Simulation summary

When HfW3Si8 (space group Cmmm) is calculated with DFT (PBEsol), the density is 9.492 g/cm³, the mean distance to the nearest neighbour is 2.624 Å, the lattice constant a is 4.590 Å, the lattice constant b is 7.963 Å, the lattice constant c is 9.139 Å and the mean distance from the Hf site to its 10 nearest neighbours is 2.660 Å.

When alpha-quartz SiO2 is calculated with DFT (r2SCAN), the density is 2.628 g/cm³, the mean distance to the nearest neighbour is 1.613 Å, the lattice constant a is 4.924 Å, the lattice constant c is 5.423 Å and the shortest distance from Si to another atom is 1.613 Å. In experiments on it, the density is 2.65 g/cm³ (β-quartz (low-temperature, trigonal), 298 K) and a = 4.91, c = 5.41 Å (α-quartz).

We ran DFT (PBEsol) on ZrTaSiGe (space group Pm) and found that its density is 9.305 g/cm³, its mean distance to the nearest neighbour is 2.586 Å, its lattice constant a is 5.184 Å, its lattice constant b is 3.821 Å, its lattice constant c is 6.721 Å and its β of the conventional cell is 91.27 °.

We ran DFT (PBE) on Cu5Sn3 (space group P-6m2) and found that its density is 8.041 g/cm³, its mean distance to the nearest neighbour is 2.616 Å, its lattice constant a is 4.360 Å, its lattice constant c is 8.454 Å and its mean distance from the Sn site to its first shell of neighbours is 2.857 Å.

When InGaAsN (space group I212121) is calculated with DFT (PBEsol), the density is 6.181 g/cm³, the mean distance to the nearest neighbour is 2.160 Å, the lattice constant a is 5.211 Å, the lattice constant b is 5.407 Å, the lattice constant c is 10.43 Å and the mean distance from the N site to its 4 nearest neighbours is 2.091 Å.

When TiS (space group P63/mmc) is calculated with DFT (PBEsol), the density is 4.641 g/cm³, the mean distance to the nearest neighbour is 2.450 Å, the lattice constant a is 3.209 Å, the lattice constant c is 6.415 Å and the mean distance from the S site to its 6 nearest neighbours is 2.450 Å. In experiments on it, the density is 4.46 g/cm³ (hexagonal, theoretical density) and a = 3.299, c = 6.38 Å (NiAs type, 298 K).

We ran DFT (PBE) on NbSnBi (space group Cc) and found that its density is 9.791 g/cm³, its mean distance to the nearest neighbour is 2.924 Å, its lattice constant a is 5.760 Å, its lattice constant b is 10.06 Å, its lattice constant c is 10.25 Å and its β of the conventional cell is 106.1 °.

When Li2MgGeO4 (space group C2/m) is calculated with DFT (PBEsol), the density is 4.120 g/cm³, the mean distance to the nearest neighbour is 1.963 Å, the lattice constant a is 9.770 Å, the lattice constant b is 2.906 Å, the lattice constant c is 5.059 Å and the β of the conventional cell is 101.2 °.

When NiPt (space group Pm-3m) is calculated with DFT (PBEsol), the density is 16.54 g/cm³, the mean distance to the nearest neighbour is 2.548 Å, the lattice constant a is 2.943 Å and the shortest distance from Pt to another atom is 2.548 Å.

When Ge8STe7 (space group Pmmm) is calculated with DFT (PBEsol), the density is 6.272 g/cm³, the mean distance to the nearest neighbour is 2.871 Å, the lattice constant a is 4.136 Å, the lattice constant b is 8.262 Å, the lattice constant c is 11.67 Å and the mean distance from the Ge site to its 6 nearest neighbours is 2.922 Å.

When Ca4ZnO5 (space group I4/mmm) is calculated with DFT (PBE), the density is 3.774 g/cm³, the mean distance to the nearest neighbour is 2.274 Å, the lattice constant a is 3.384 Å, the lattice constant c is 23.49 Å and the mean distance from the Ca site to its 6 nearest neighbours is 2.392 Å.

We ran DFT (PBE) on HfNbO4 (space group Pc) and found that its density is 8.184 g/cm³, its mean distance to the nearest neighbour is 2.074 Å, its lattice constant a is 5.104 Å, its lattice constant b is 5.140 Å, its lattice constant c is 5.299 Å and its β of the conventional cell is 101.7 °.

When TaPtTe4 (space group P2/m) is calculated with PBE+D3(BJ), the density is 9.434 g/cm³, the mean distance to the nearest neighbour is 2.735 Å, the lattice constant a is 5.820 Å, the lattice constant b is 3.840 Å, the lattice constant c is 6.983 Å and the β of the conventional cell is 91.19 °.

When Pb2SiC (space group Cm) is calculated with DFT (r2SCAN), the density is 8.659 g/cm³, the mean distance to the nearest neighbour is 2.226 Å, the lattice constant a is 19.80 Å, the lattice constant b is 3.337 Å, the lattice constant c is 5.438 Å and the β of the conventional cell is 104.0 °.

We ran DFT (PBEsol) on YSc2N3 (space group C2/c) and found that its density is 4.999 g/cm³, its mean distance to the nearest neighbour is 2.250 Å, its lattice constant a is 5.643 Å, its lattice constant b is 9.784 Å, its lattice constant c is 5.630 Å and its β of the conventional cell is 109.3 °.

We ran DFT (PBEsol) on ZrGeSi2O8 (space group Pm) and found that its density is 5.114 g/cm³, its mean distance to the nearest neighbour is 1.839 Å, its lattice constant a is 4.391 Å, its lattice constant b is 2.870 Å, its lattice constant c is 8.968 Å and its β of the conventional cell is 90.01 °.